DFT results

Calculations on LiGa (Fd-3m) (at the lattice parameters of LiAl) with LDA (remark: without LO-TO splitting) yield a highest zone-center phonon of 356 cm-1.

With r2SCAN, we obtain for TiCoBi (F-43m) (at the lattice parameters of ZrCoBi) (remark: doubtful; without LO-TO splitting) a highest zone-center phonon of 195 cm-1.